Compound, Space group, Case, Functional, Result
CaGe2, P63mc, (10-11) surface, r²SCAN, surface energy 0.85 J/m2
Sn3Se4, Pbam, -, r²SCAN, volumetric mass density 5.17 g/cm^3; energy above the lowest-energy combination of other phases 24 meV per atom; E_coh 3.26 eV/atom
Bi₃Te₄, "R3̄m, #166", -, "the Boltzmann equation for a metal (r2SCAN, scaled by Ziman's formula, with PBEsol's spin-orbit correction)", phonon contribution to the resistivity at 77 K from Ziman's formula with the r2SCAN functional and any spin-orbit coupling (SOC) correction 46.24 μΩ·cm
AuGeTe, "P2₁3, #198", -, r²SCAN, volumetric mass density 9.35 g/cm^3; energy above the lowest-energy combination of other phases 36 meV per atom; E_coh 3.23 eV/atom; D(E_F) 0.43 per eV per atom